With r²SCAN, we obtain for Zn2Ga8Al3 (Cmmm) a reflectance at 450 nm of 84 %, a reflectance at 550 nm of 86 %, a reflectance at 633 nm of 86 % and a reflectance at 650 nm of 86 %.
Calculations on triclinic C6H8O4 (P-1, #2) with r²SCAN+rVV10 yield a C11 of 22.9 GPa, a C12 of 9.1 GPa, a C13 of 6.8 GPa, a C22 of 40.9 GPa, a C23 of 15.7 GPa and a C33 of 28.4 GPa.
Calculations on rhombohedral BaMgAg4Zn2 (R-3m, #166) with r²SCAN yield a reflectance at 450 nm of 55 %, a reflectance at 550 nm of 75 %, a reflectance at 633 nm of 82 % and a reflectance at 650 nm of 83 %.
Calculations on orthorhombic TaRhGe (Pnma, #62) with r²SCAN yield an ε2 at 0.5 eV excluding the intraband (Drude) term of 39, an ε2 at 0.75 eV excluding the intraband (Drude) term of 41, an ε2 at 1 eV excluding the intraband (Drude) term of 33, an ε2 at 1.25 eV excluding the intraband (Drude) term of 34, an ε2 at 1.5 eV excluding the intraband (Drude) term of 37 and an ε2 at 2 eV excluding the intraband (Drude) term of 24.
With r²SCAN, we obtain for trigonal Ti8C3As2N3 (P-3m1, #164) an E_form of -1.3 eV atom⁻¹.
Calculations on SrMn2Sb2 (P-3m1) with r²SCAN+rVV10 shifted to the HSE06 gap yield a n(0) of 3.03, an optical dielectric constant of 9.20, a n at 589 nm of 3.85, an optical birefringence (λ → ∞) of 0.077, a birefringence at 589 nm of 0.213 and an energy at which direct absorption first reaches 1 per micrometre of 2.02 eV.
Calculations on trigonal Y2HfRh3 (P-3m1, #164) with r²SCAN yield a volume of 19 A^3/atom.
Calculations on hexagonal La3NpO6Cl3 (P63/m, #176) with r²SCAN yield a calculated band gap of 1.4 eV.
Calculations on Ca5AuSn4 (P4/mmm) with r²SCAN yield an occupation n_5d per Au atom of 9.8, an occupied Au 5d band center relative to the Fermi level of -4.76 eV, an occupation n_5s per Sn atom of 1.7, an occupied Sn 5s band center relative to the Fermi level of -7.14 eV, an occupation n_5p per Sn atom of 3.5 and an occupied Sn 5p band center relative to the Fermi level of -2.00 eV.
Calculations on rhombohedral W2Mn3Si (R-3m, #166) with r²SCAN yield a bulk modulus B of 252 GPa.
With r²SCAN, we obtain for CuInCr4S8 (F-43m) a fractional change in magnetic moment per fractional change in volume of 0.44 and a bulk modulus −V(∂P/∂V) of 91.8 GPa.
Calculations on trigonal KInCl3 (P-3, #147) with r²SCAN+rVV10 yield a hull distance of 0.0 meV/atom, an atomisation energy per atom of 3.26 eV atom⁻¹ and a density of 2.99 g cm⁻³.
With r²SCAN, we obtain for tetragonal BaAg8As4 (I4/m, #87) an occupation n_5p per Ba atom of 6.0, an occupied Ba 5p band center relative to the Fermi level of -13.95 eV, an occupation n_4d per Ag atom of 9.8, an occupied Ag 4d band center relative to the Fermi level of -4.62 eV, an occupation n_4s per As atom of 1.8 and an occupied As 4s band center relative to the Fermi level of -10.75 eV.
With r²SCAN, we obtain for trigonal Ba3CdSi2O8 (P-3m1, #164) a volume of 15 A^3/atom.
With r²SCAN, we obtain for cubic SrAuSi (P213, #198) a minimum Au–Si interatomic distance of 2.43 Å and a minimum Sr–Si interatomic distance of 3.21 Å.
With r²SCAN, we obtain for monoclinic YBi3Mo2O12 (C2/c, #15) an electron effective mass for density of states calculations of 5.6 m_e, an effective density of states in the conduction band at room temperature of 3.3e+20 per cm³, an E_CB2 − E_CB1 of 0.00 eV, an effective mass of a hole (m*h) of 4.2 m_e, a valence band DOS mass of 8.1 m_e and a valence-band effective DOS at room temperature of 5.8e+20 per cm³.
Calculations on tetragonal Ni8Al (I4/mmm, #139) with r²SCAN yield a magnetic moment at the Al site of -0.04 Bohr magnetons.
With r²SCAN+rVV10, we obtain for triclinic Cs5Tl2Br12 (P-1, #2) an occupation n_5p per Cs atom of 6.0, an occupied Cs 5p band center relative to the valence band maximum of -7.10 eV, an occupation n_6s per Tl atom of 1.1, an occupied Tl 6s band center relative to the valence band maximum of -6.64 eV, an occupation n_6p per Tl atom of 1.4 and an occupation n_4p per Br atom of 5.5.
With r²SCAN+rVV10, we obtain for orthorhombic Ho2Te5 (Cmcm, #63) an ε2 at 0.5 eV excluding the intraband (Drude) term of 22, an ε2 at 0.75 eV excluding the intraband (Drude) term of 16, an ε2 at 1 eV excluding the intraband (Drude) term of 7.2, an ε2 at 1.25 eV excluding the intraband (Drude) term of 5.0, an ε2 at 1.5 eV excluding the intraband (Drude) term of 4.0 and an ε2 at 2 eV excluding the intraband (Drude) term of 2.9.
Calculations on AlCrSbO6 (P42nm) with r²SCAN+U yield a Cr quadrupolar coupling magnitude of 35.9 MHz, a highest-frequency Cr NQR line of 18.2 MHz, an electric field gradient Vzz at Sb of 4.27 ×10²¹ V/m², an EFG asymmetry parameter η at the Sb site of 0.41, a Sb quadrupolar coupling magnitude of 56.1 MHz and a highest-frequency Sb NQR line of 16.3 MHz.
With r²SCAN, we obtain for tetragonal La2Pd3InGa4 (P-4m2, #115) a Fermi-level DOS projected onto La 5d orbitals (per eV per La atom) of 0.78, a Fermi-level DOS projected onto La 4f orbitals (per eV per La atom) of 0.080, a Fermi-level DOS projected onto Pd 4d orbitals (per eV per Pd atom) of 0.22, a Fermi-level DOS projected onto In 5s orbitals (per eV per In atom) of 0.014, a Fermi-level DOS projected onto In 5p orbitals (per eV per In atom) of 0.25 and a Fermi-level DOS projected onto Ga 4s orbitals (per eV per Ga atom) of 0.032.
With r²SCAN, we obtain for hexagonal Ba2Ag6Zn3 (P-62m, #189) a mean imaginary dielectric constant ε₂ due to interband transitions at wavelengths of 800 to 2500 nm of 34.
With r²SCAN+rVV10, we obtain for monoclinic KCrSnSe4 (Pm, #6) a ΔE to next VB (same spin) of 0.00 eV.
With r²SCAN, we obtain for Pd3Al2 (P63/mmc) a Fermi-level DOS projected onto Pd 4d orbitals (per eV per Pd atom) of 0.12 and a Fermi-level DOS projected onto Al 3p orbitals (per eV per Al atom) of 0.27.
With r²SCAN, we obtain for monoclinic YAu9Zn3 (C2/m, #12) an electric field gradient Vzz at Y of 1.34 ×10²¹ V/m² and an EFG asymmetry parameter η at the Y site of 0.49.
With r²SCAN, we obtain for tetragonal CaY3 (P4/mmm, #123) a magnetic moment per atom of 0.0 μ_B/atom.
Calculations on BaCrSe2F (P21/m) with HSE06 yield a calculated minimum direct energy gap of 2.14 eV.
With r²SCAN, we obtain for Y8ZnSe4S3 (R-3m) a volume of 23 A^3/atom.
Calculations on tetragonal YMn4P2 (P42/mnm, #136) with r²SCAN yield an occupation n_4d per Y atom of 2.4, an occupied Y 4d band center relative to the Fermi level of -3.17 eV, an occupation n_3d per Mn atom of 5.7, an occupied Mn 3d band center relative to the Fermi level of -2.88 eV, an occupation n_3p per P atom of 4.0 and an occupied P 3p band center relative to the Fermi level of -4.81 eV.
Calculations on orthorhombic HfCoSi (Pnma, #62) with r²SCAN yield a minimum Co–Si interatomic distance of 2.32 Å and a minimum Hf–Si interatomic distance of 2.73 Å.
Calculations on tetragonal NbPd9Au2 (P4/mmm, #123) with r²SCAN yield an unscreened Drude plasma energy of 3.49 eV, a lowest principal unscreened plasma frequency of 3.31 eV, a plasmonic figure of merit −ε′/ε″ at 633 nm of 0.43, a total solar absorptance of an opaque surface of 34 %, a VLT (10 nm film) of 20 % and a hyperbolic spectral bandwidth Δ(ħω) of 0.00 eV.
Calculations on Zr2Ru5Si3 (Cmc21) with r²SCAN (remark: metallic, and in good metals electrons carry most of the heat) yield a longitudinal wave velocity of 6.21 km/s, a transverse elastic wave velocity vt of 3.06 km/s, a mean acoustic wave velocity of 3.43 km/s, a Debye temperature (ΘD) of 416 K and a κph,min of 1.1 W/m·K.